Simulation summary

orthorhombic AgAuCu2 (Pmm2, No. 25), +1% biaxial strain in the (001) plane by LDA (VWN) (remark: doubtful) => density of electronic states g(E) within roughly 0.2 eV on either side of the Fermi level 0.291 states/eV per atom
orthorhombic WReMoNbS8 (Pmm2, No. 25) by PET-OMat-S (machine-learned potential) (remark: doubtful: it includes the strain energy of another functional's geometry) => E_f -0.8 eV atom⁻¹
CuAu-ordered AlGaAs2 (P-4m2) by GW (G0W0 from LDA) => calculated smallest direct gap 1.277 eV
rutile FeF2, on the lattice of MnF2 by r2SCAN meta-GGA => largest single-site spin moment (m_max) 3.698 Bohr magnetons; vs observed: unstrained FeF2 (P42/mnm): ordered moment 4 μB (for Fe, 23 K)
monoclinic HfY2GeO7 (Cm, No. 8) by r²SCANh => calculated smallest direct gap 3.774 eV
rhombohedral Al2GaInP4 (R3m, No. 160), -1% biaxial strain in the (0001) plane by vdW-DF2 => calculated smallest direct gap 1.455 eV
rhombohedral Al2Ga5PAs6 (R3m, No. 160) by SCAN (remark: doubtful: it includes the strain energy of another functional's geometry) => E_f -0.5 eV atom⁻¹
Na2CaNI (P4/mmm) by PBE+D2 => E_f -0.9 eV atom⁻¹